DFT results

With HISS, we obtain for an O vacancy near the interface of amorphous Al2O3 on amorphous InGaZn4O7 (0.2 Å into the amorphous InGaZn4O7 from interface 2, total charge 0, reaction: the O vacancy + H2 → 2 H on its cations) (remark: one path at one site in one model; an end point may not be fully relaxed; the path dips below its end; not checked against measurements) an energy of the final state relative to the neutral site alone and H2 in the gas of 0.39 eV.